Calculated properties

At the LAK on r²SCAN geometries level, a Ga atom (bonded to 4 O; 2.46 Å from the defect) at an O vacancy holding two H (charge +2; as one H on metal and a hydroxyl; the missing O was bonded to 2 In and 1 Zn; nearest metals In at 2.0 Å, Zn at 2.5 Å, Zn at 2.8 Å, Zn at 3.7 Å and Ga at 4.0 Å) in a-InGaZnO4 (low density, 4.75 g/cc) (remark: such values missed their lab check; a learned potential made the glass; includes a lasting rearrangement of the glass) shows a quadrupole coupling C_Q of ⁷¹Ga of 21.6 MHz.